Computed values

crystal	system	functional	remark	result
the gas-phase reaction SbH2Me → SbH2 + Me	-	ωB97M-V//PBE0-D3(BJ)	-	enthalpy of bond dissociation at 298 K 237.4 kJ/mol; free energy change ΔG for the reaction at 298 K, 1 bar 194 kJ/mol; free energy change ΔG for the reaction at 500 K, 1 bar 164 kJ/mol; free energy change ΔG for the reaction at 700 K, 1 bar 135 kJ/mol
MoS2 monolayer after replacement of 11.5 S/nm² with 2 O per S	removal of one surface atom as MoO3(g), 1.40 nm² cell	RPBE//r2SCAN+rVV10	not checked against measurements; a rebuilt layer, which a real surface needn't reach; an upper bound	energy of removal at the most favourable site found, using surface ligands where any are needed 3.77 eV
amorphous-phase Mo54Si36O10	melt-quenched	PBEsol	a learned potential made the glass	DOS at the Fermi level 0.57 states/(eV atom)
initially clean Ir(111) after adsorption of 5.2 H atoms per nm²	reaction H(g) → H(surface), 0.76 nm² cell	RPBE//r2SCAN+rVV10	r2SCAN+rVV10 missed its lab check	mean ΔE_rxn from zero up to this coverage -2.64 eV